| formula | space group | case | functional | remark | isotropic ¹⁷⁷Hf hyperfine coupling a [MHz] | axial ¹⁷⁷Hf hyperfine coupling b (A∥ = a + 2b) [MHz] |
|---|---|---|---|---|---|---|
| HfO2 | Pca21 | Y on Hf's site next to Zr on Hf's site, charge 0, spin 1/2, about C1 symmetry, nucleus: Hf with 7 O at 2.02 to 2.22 Å, 2.2 Å from the atom with the most spin | HSE06 hybrid DFT | the electron may be partly the host's own; the isotropic part lacks core polarization | -22.4 | -0.79 |
| ordered Hf₀.₅Zr₀.₅O₂ | Pc | substitutional tantalum on the hafnium site (TaHf), polar orthorhombic phase, Hf and Zr in alternate (001) planes, charge -2, spin 1/2, about C1 symmetry, nucleus: Hf with 7 O at 2.06 to 2.44 Å, 3.13 Å from the atom with the most spin | DD-PBE0 on HSE06 geometries | hardly checked against measurements for such a metal; this charge is never the stable one; the isotropic part lacks core polarization | 23.8 | 3.93 |